[r²SCAN+rVV10] MoZrHf2Se8 (C2/m) (remark: doubtful: the cell isn't fully relaxed): magnetic moment per atom = 0.17 μB per atom
[HSE06] TiPt2CoGe2 (P-6m2): magnetic moment per atom = 0.36 μB per atom
[HSE12s] Ni2Ag2TeO6 (C2/m): magnetic moment per atom = 0.36 μB per atom
[PBEsol+SOC] Ni3Fe5Mn2 (P2/m) (remark: doubtful): magnetic moment per atom = 0.89 μB per atom